formula  space group  theory  result  observed
In₂Ni₂O₇  Fd3̄m  r²SCAN+U  density 6.90 g/cm^3; decomposition energy (negative if stable) 44 meV/atom  -
BiInAuPt  P3m1  r2SCAN  density 13.07 g/cm^3; decomposition energy (negative if stable) 36 meV/atom; cohesive energy of the solid 3.75 eV/atom; DOS at the Fermi level 0.40 per eV per atom  -
SrTi(BO3)2  R-3  r2SCAN  density 3.73 g/cm^3; decomposition energy (negative if stable) 2 meV/atom; cohesive energy of the solid 6.61 eV/atom  -
Pd₂GeP₂Se  P1̄  r²SCAN+rVV10  density 6.44 g/cm^3; decomposition energy (negative if stable) 116 meV/atom; cohesive energy of the solid 4.15 eV/atom  -
AlBO₃  C2/c  r²SCAN+U  density 3.81 g/cm^3  -
TiPbBa₂O₆  P6₃/mmc  r2SCAN  density 7.08 g/cm^3; cohesive energy of the solid 5.51 eV/atom  -
W₄AlLiSi₇N₁₆  R3̄m  r2SCAN  density 6.51 g/cm^3; decomposition energy (negative if stable) -2 meV/atom; cohesive energy of the solid 6.19 eV/atom  -
Ag₈Ba  Imm2  PBEsol  density 8.47 g/cm^3; decomposition energy (negative if stable) 72 meV/atom; DOS at the Fermi level 0.32 per eV per atom  -
CuPd2O3  Cccm  r²SCAN+rVV10  density 7.65 g/cm^3; decomposition energy (negative if stable) 0 meV/atom; cohesive energy of the solid 4.28 eV/atom  -
Er₃Li₈Na₃O₁₀  C2/c  r2SCAN  density 5.18 g/cm^3; decomposition energy (negative if stable) 14 meV/atom  -
NbBO₄  I4₁/amd  r2SCAN  density 5.23 g/cm^3; decomposition energy (negative if stable) -46 meV/atom; cohesive energy of the solid 6.76 eV/atom  density = 5.27 g/cm³ (zircon type, X-ray density)
Ti6Ru6GeAsP4  P-62m  r²SCAN+rVV10  density 7.65 g/cm^3; cohesive energy of the solid 6.04 eV/atom; DOS at the Fermi level 0.62 per eV per atom  -